DFT results

K2Cu9S7 [Imm2], element: Cu, temperature: 600, vacancies: 0; PET-MAD, by classical dynamics; activation energy of Cu's diffusion in the perfect crystal, in dynamics under a universal potential 0.30 eV
TlCuSc2Se4 [R3m], element: Cu, temperature: 600, vacancies: 0; PET-MAD, by classical dynamics; activation energy of Cu's diffusion in the perfect crystal, in dynamics under a universal potential 0.48 eV
Ba2Cu7S6 [Amm2], element: Cu, temperature: 600, vacancies: 0; PET-MAD, by classical dynamics; activation energy of Cu's diffusion in the perfect crystal, in dynamics under a universal potential 0.27 eV
CuZr3PS4 [P2/m], element: Cu, temperature: 600, vacancies: 0; PET-MAD, by classical dynamics; activation energy of Cu's diffusion in the perfect crystal, in dynamics under a universal potential 0.24 eV
TlBi2CuSe4 [R3m], element: Cu, temperature: 600, vacancies: 0; PET-MAD, by classical dynamics; activation energy of Cu's diffusion in the perfect crystal, in dynamics under a universal potential 0.32 eV